formula & space group & system & functional & remark & result \\
\hline
ZnGa$_2$S$_4$ (zinc thiogallate) & - & point defect $\mathrm{Al_{Zn}}$ in a sheet, substituted fraction x = 1/4 & PBE+D3 & - & work function φ 3.44 eV \\
LaTaO$_4$ (lanthanum tantalate) & P2/c & (010) face, thickness t = 17.0 Å & PBE0@PBE & - & calculated band gap 6.71 eV \\
rock-salt PbSe & Fm-3m & neutral Li interstitial, 32-atom cell, Se-rich & MACE-MPA-0 (machine-learned potential) & - & energy of formation -0.80 eV \\
Co$_2$AlSi$_2$ & P-3m1 & point defect $\mathrm{Fe_{Al}}$, substituted fraction x = 1/6 & PET-OMat-S (machine-learned potential) & - & substitutional energy 0.97 eV \\
Li$_2$SO & P6$_3$mc & - & PBE & - & enthalpy of formation -1.13 eV per atom \\
Co$_2$AlGa & P4/mmm & - & r²SCAN & - & atomic volume 11.4 Å³/atom \\
PdSe (palladium(II) selenide) & P6$_3$/mmc & - & BLYP & doubtful: it includes the strain energy of another functional's geometry & enthalpy of formation -0.16 eV per atom \\
InGaN$_2$ & Cm & - & GFN1-xTB (tight binding) & - & atomic volume 14.9 Å³/atom \\